crystal, symmetry, functional, avg. NN distance at the Tl site (6 neighbors) [Å]
Br4Cl2NaTeTl, #5, HSE06, 3.345
Bi2FO4Tl, #12, r2SCAN, 2.304